Computed values

Q: What does r2SCAN meta-GGA give for rhombohedral Eu1 P2 Pa1 [No. 166]?
A: The Eu 5d contribution to N(E_F) in states per eV per Eu atom is 0.49, the Eu 4f contribution to N(E_F) in states per eV per Eu atom is 0.55, the Pa 6d contribution to N(E_F) in states per eV per Pa atom is 0.48, the Pa 5f contribution to N(E_F) in states per eV per Pa atom is 1.77 and the P 3p contribution to N(E_F) in states per eV per P atom is 0.052.

Q: What does r2SCAN meta-GGA give for Y2ZrIr3 [P-3m1]?
A: The Y 4d contribution to N(E_F) in states per eV per Y atom is 0.21, the Zr 4d contribution to N(E_F) in states per eV per Zr atom is 0.39 and the Ir 5d contribution to N(E_F) in states per eV per Ir atom is 0.67.

Q: What does r2SCAN meta-GGA give for trigonal Ca1 Pd2 Sr1 Zn2 [No. 164]?
A: The Sr 4d contribution to N(E_F) in states per eV per Sr atom is 0.40, the Ca 3d contribution to N(E_F) in states per eV per Ca atom is 0.30, the Pd 4d contribution to N(E_F) in states per eV per Pd atom is 0.11 and the Zn 3d contribution to N(E_F) in states per eV per Zn atom is 0.006.

Task: estimate the r2SCAN meta-GGA result for tetragonal Co1 Ge3 Ni12 [No. 123].
Answer: Co 3d contribution to N(E_F) in states per eV per Co atom 0.62, Ni 3d contribution to N(E_F) in states per eV per Ni atom 0.70, Ge 4s contribution to N(E_F) in states per eV per Ge atom 0.018 and Ge 4p contribution to N(E_F) in states per eV per Ge atom 0.11

Q: What does r2SCAN meta-GGA give for BaPdZn2 [Cmcm]?
A: The Ba 5d contribution to N(E_F) in states per eV per Ba atom is 0.71, the Pd 4d contribution to N(E_F) in states per eV per Pd atom is 0.13 and the Zn 3d contribution to N(E_F) in states per eV per Zn atom is 0.006.

Task: estimate the r2SCAN meta-GGA result for Sr5Au2Bi [I4/mcm].
Answer: Sr 4d contribution to N(E_F) in states per eV per Sr atom 0.50, Au 5d contribution to N(E_F) in states per eV per Au atom 0.028, Bi 6s contribution to N(E_F) in states per eV per Bi atom 0.005 and Bi 6p contribution to N(E_F) in states per eV per Bi atom 0.13

Task: estimate the r2SCAN meta-GGA result for tetragonal Ta1 Zn1 Zr2 [No. 123].
Answer: Zr 4d contribution to N(E_F) in states per eV per Zr atom 0.97, Ta 5d contribution to N(E_F) in states per eV per Ta atom 1.27 and Zn 3d contribution to N(E_F) in states per eV per Zn atom 0.018

Q: What does r2SCAN meta-GGA give for tetragonal Mn2 Rh1 Ru1 [No. 123]?
A: The Mn 3d contribution to N(E_F) in states per eV per Mn atom is 0.28, the Ru 4d contribution to N(E_F) in states per eV per Ru atom is 0.85 and the Rh 4d contribution to N(E_F) in states per eV per Rh atom is 0.58.

Q: What does r²SCAN+rVV10 give for monoclinic C₁₀H₈Br₄Cu₂S₈ [No. 14]?
A: The Cu 3d contribution to N(E_F) in states per eV per Cu atom is 1.59, the C 2p contribution to N(E_F) in states per eV per C atom is 0.029, the H 1s contribution to N(E_F) in states per eV per H atom is 0.001, the S 3p contribution to N(E_F) in states per eV per S atom is 0.070 and the Br 4p contribution to N(E_F) in states per eV per Br atom is 0.48.

Q: What does r2SCAN meta-GGA give for tetragonal Cu4 Mg1 Ti1 Zn2 [No. 123]?
A: The Ti 3d contribution to N(E_F) in states per eV per Ti atom is 1.69, the Cu 3d contribution to N(E_F) in states per eV per Cu atom is 0.11 and the Zn 3d contribution to N(E_F) in states per eV per Zn atom is 0.009.

Q: What does r2SCAN meta-GGA give for Hf2MnSi2 [C2/m]?
A: The Hf 5d contribution to N(E_F) in states per eV per Hf atom is 0.63, the Mn 3d contribution to N(E_F) in states per eV per Mn atom is 1.00 and the Si 3p contribution to N(E_F) in states per eV per Si atom is 0.11.

Q: What does r2SCAN meta-GGA give for trigonal Ca2 S3 Sc1 [No. 164]?
A: The Ca 3d contribution to N(E_F) in states per eV per Ca atom is 0.16, the Sc 3d contribution to N(E_F) in states per eV per Sc atom is 1.14 and the S 3p contribution to N(E_F) in states per eV per S atom is 0.035.

Task: estimate the r2SCAN meta-GGA result for hexagonal Au2 Zn1 [No. 194].
Answer: Au 5d contribution to N(E_F) in states per eV per Au atom 0.071 and Zn 3d contribution to N(E_F) in states per eV per Zn atom 0.005

Q: What does r2SCAN meta-GGA give for orthorhombic Ba3 Co2 Sn7 [No. 65]?
A: The Ba 5d contribution to N(E_F) in states per eV per Ba atom is 0.37, the Co 3d contribution to N(E_F) in states per eV per Co atom is 1.06, the Sn 5s contribution to N(E_F) in states per eV per Sn atom is 0.058 and the Sn 5p contribution to N(E_F) in states per eV per Sn atom is 0.45.

Q: What does r2SCAN meta-GGA give for triclinic F8 Hg2 Rb1 [No. 2]?
A: The Hg 5d contribution to N(E_F) in states per eV per Hg atom is 0.63 and the F 2p contribution to N(E_F) in states per eV per F atom is 0.33.

Q: What does r2SCAN meta-GGA give for monoclinic Pt5 Ta1 Ti6 [No. 10]?
A: The Ti 3d contribution to N(E_F) in states per eV per Ti atom is 0.71, the Ta 5d contribution to N(E_F) in states per eV per Ta atom is 0.77 and the Pt 5d contribution to N(E_F) in states per eV per Pt atom is 0.24.

Task: estimate the r2SCAN meta-GGA result for monoclinic Ag1 Sn3 Sr2 [No. 8].
Answer: Sr 4d contribution to N(E_F) in states per eV per Sr atom 0.44, Ag 4d contribution to N(E_F) in states per eV per Ag atom 0.048, Sn 5s contribution to N(E_F) in states per eV per Sn atom 0.088 and Sn 5p contribution to N(E_F) in states per eV per Sn atom 0.45

Task: estimate the r2SCAN meta-GGA result for CaY4Ag5 [P4/mmm].
Answer: Ca 3d contribution to N(E_F) in states per eV per Ca atom 0.51, Y 4d contribution to N(E_F) in states per eV per Y atom 0.85 and Ag 4d contribution to N(E_F) in states per eV per Ag atom 0.053

Task: estimate the r2SCAN meta-GGA result for HfPt6In [P4/mmm].
Answer: Hf 5d contribution to N(E_F) in states per eV per Hf atom 0.16, Pt 5d contribution to N(E_F) in states per eV per Pt atom 0.56, In 5s contribution to N(E_F) in states per eV per In atom 0.043 and In 5p contribution to N(E_F) in states per eV per In atom 0.12

Q: What does r2SCAN meta-GGA give for hexagonal Co1 Ru2 Sc3 Sn3 [No. 189]?
A: The Sc 3d contribution to N(E_F) in states per eV per Sc atom is 0.59, the Co 3d contribution to N(E_F) in states per eV per Co atom is 0.55, the Ru 4d contribution to N(E_F) in states per eV per Ru atom is 0.69, the Sn 5s contribution to N(E_F) in states per eV per Sn atom is 0.016 and the Sn 5p contribution to N(E_F) in states per eV per Sn atom is 0.34.

Task: estimate the r2SCAN meta-GGA result for tetragonal Ag2 Au9 Mg1 [No. 123].
Answer: Ag 4d contribution to N(E_F) in states per eV per Ag atom 0.031 and Au 5d contribution to N(E_F) in states per eV per Au atom 0.087

Q: What does r2SCAN meta-GGA give for monoclinic Pt4 Zn2 Zr3 [No. 12]?
A: The Zr 4d contribution to N(E_F) in states per eV per Zr atom is 0.97, the Pt 5d contribution to N(E_F) in states per eV per Pt atom is 0.22 and the Zn 3d contribution to N(E_F) in states per eV per Zn atom is 0.009.

Q: What does r2SCAN meta-GGA give for monoclinic Ag4 Au1 Se2 [No. 9]?
A: The Ag 4d contribution to N(E_F) in states per eV per Ag atom is 0.093, the Au 5d contribution to N(E_F) in states per eV per Au atom is 0.087 and the Se 4p contribution to N(E_F) in states per eV per Se atom is 0.58.

Q: What does r2SCAN meta-GGA give for Sc8Co2Ag [Imm2]?
A: The Sc 3d contribution to N(E_F) in states per eV per Sc atom is 0.55, the Co 3d contribution to N(E_F) in states per eV per Co atom is 0.22 and the Ag 4d contribution to N(E_F) in states per eV per Ag atom is 0.037.